Calculated properties

At the r2SCAN+U level, Ba2NiTcO6 (R-3m, No. 166) shows a hole effective mass in the ab plane of 10 mₑ and a hole effective mass along the c axis of 7.5 mₑ.

At the r2SCAN+rVV10 level, Rb3KCe2Se6 (C2/m, No. 12) shows a hole effective mass along b of 0.86 mₑ and a hole effective mass along the c axis of 3.1 mₑ.

At the r²SCAN level, NaCaCuF6 (P-31c, No. 163) shows a hole effective mass along the c axis of 21 mₑ.

According to r2SCAN+U, FeGe2O4 (Imma, No. 74) has a hole effective mass along the c axis of 1.2 mₑ, a m_h* (∥ a) of 2.6 mₑ and a hole effective mass along b of 3.5 mₑ.

According to r2SCAN+rVV10, Sr3Al2P4 (Pnnm) has a hole effective mass along the c axis of 0.24 mₑ, a hole effective mass along b of 1.2 mₑ and a m_h* (∥ a) of 4.7 mₑ.

At the r²SCAN level, Tl2CrPu3O12 (C2/m, No. 12) shows an effective mass of holes at 11° to the c-axis of 1.5 mₑ, a m_h* (11° from a*) of 7.3 mₑ and a hole effective mass along b of 9.4 mₑ.

At the r2SCAN+rVV10 level, TbDyCl3 (C2/m, No. 12) shows a m_h* (∥ a) of 1.6 mₑ and a hole effective mass along b of 1.8 mₑ.

At the r²SCAN level, Cd2Si2As3P (C2, No. 5) shows a m_h* (27° from a*) of 0.17 mₑ, a hole effective mass along b of 0.48 mₑ and an effective mass of holes at 27° to the c-axis of 0.66 mₑ.

According to r²SCAN, ZnAu2O4 (I41/a, No. 88) has a hole effective mass in the ab plane of 0.58 mₑ and a hole effective mass along the c axis of 32 mₑ.

According to r²SCAN, Ca2Te3O8 (C2/c) has a hole effective mass at 2° from [10−1] of 3.6 mₑ, a hole effective mass along b of 3.9 mₑ and a hole effective mass at 7° from [101] of 22 mₑ.

At the r²SCAN level, BiCdO3 (R3) shows a hole effective mass in the ab plane of 3.1 mₑ and a hole effective mass along the c axis of 3.3 mₑ.

According to r²SCAN, AgNO3 (silver nitrate) (R3m, No. 160) has a hole effective mass in the ab plane of 1.8 mₑ and a hole effective mass along the c axis of 12 mₑ.

At the r²SCAN level, PbCeF6 (P2/c) shows a hole mass 15° off the a-axis of 0.90 mₑ, a hole effective mass along b of 1.3 mₑ and a hole effective mass at 15° from the c* axis of 3.8 mₑ.

At the r2SCAN+rVV10 level, C12H16Cl4N2O6Pt (P-1, No. 2) shows a hole mass 3° off the a-axis of 38 mₑ.

According to r2SCAN+rVV10, C9H12N2O6 (P1) has a hole mass 6° off the a-axis of 9.6 mₑ and a m_h* (9° from b*) of 21 mₑ.

According to r²SCAN, Am(HF)(BF4)2F (P21/m, No. 11) has a hole effective mass along b of 7.9 mₑ.

According to r2SCAN+rVV10, Cs2SrBr3Cl (Immm, No. 71) has a hole effective mass along b of 4.4 mₑ, a hole effective mass along the c axis of 4.6 mₑ and a m_h* (∥ a) of 10 mₑ.

According to r²SCAN, KLi4NbO5 (P-1, No. 2) has a hole mass 3° off the a-axis of 1.3 mₑ and a m_h* (15° from b*) of 19 mₑ.

At the r²SCAN level, TlBa2ReN4 (P21/m, No. 11) shows a hole effective mass along b of 0.84 mₑ, an effective mass of holes in the [10−1] direction of 4.4 mₑ and a hole effective mass at 19° from [101] of 8.9 mₑ.

According to r2SCAN+rVV10, Rb2NaBP2 (C2/m, No. 12) has a hole effective mass along b of 1.0 mₑ, an effective mass of holes at 8° to the c-axis of 3.6 mₑ and a m_h* (8° from a*) of 13 mₑ.

At the r2SCAN+rVV10 level, C8H10Cl3PTi (P-1) shows an effective mass of holes in the [1−10] direction of 1.7 mₑ, a hole effective mass at 3° from [110] of 4.7 mₑ and a hole effective mass at 3° from the c* axis of 28 mₑ.

At the r2SCAN+rVV10 level, C21H15BrN2S (P-1, No. 2) shows a hole effective mass at 10° from the c* axis of 2.6 mₑ, a m_h* (4° from b*) of 6.4 mₑ and a hole mass 2° off the a-axis of 17 mₑ.

According to r²SCAN, KNa2GaO3 (Pnma, No. 62) has a m_h* (∥ a) of 4.7 mₑ, a hole effective mass along b of 4.9 mₑ and a hole effective mass along the c axis of 11 mₑ.

At the r2SCAN+rVV10 level, C7H9FO3 (P212121, No. 19) shows a m_h* (∥ a) of 12 mₑ.

According to r²SCAN, Cs2KRuO4 (I-4, No. 82) has a hole effective mass in the ab plane of 12 mₑ and a hole effective mass along the c axis of 27 mₑ.

At the r²SCAN level, Li4HfS4 (C2/m, No. 12) shows a hole effective mass along b of 0.29 mₑ, an out-of-plane hole effective mass (⊥ ab) of 1.6 mₑ and a m_h* (∥ a) of 3.6 mₑ.

At the r2SCAN+rVV10 level, Cs2PbCu2Br6 (C2/m) shows a hole effective mass at 3° from [10−1] of 2.4 mₑ, a hole effective mass along b of 3.5 mₑ and a hole effective mass at 24° from the c* axis of 7.1 mₑ.

According to r²SCAN, NaAg(NO3)2 (C2/c, No. 15) has a hole effective mass along b of 6.1 mₑ and a m_h* (∥ a) of 7.5 mₑ.

According to r2SCAN+U, Na2Ni(PO4)F (P21/c, No. 14) has a m_h* (10° from a*) of 3.7 mₑ, an effective mass of holes at 10° to the c-axis of 8.2 mₑ and a hole effective mass along b of 9.0 mₑ.

At the r²SCAN level, PdSi64 (R-3m, No. 166) shows a hole effective mass in the ab plane of 0.24 mₑ and a hole effective mass along the c axis of 0.95 mₑ.

At the r2SCAN+U level, InTiF5 (Immm, No. 71) shows a m_h* (∥ a) of 0.66 mₑ, a hole effective mass along the c axis of 1.1 mₑ and a hole effective mass along b of 2.7 mₑ.

According to r²SCAN, CsBrF2 (Pnma) has a m_h* (∥ a) of 10 mₑ and a hole effective mass along the c axis of 20 mₑ.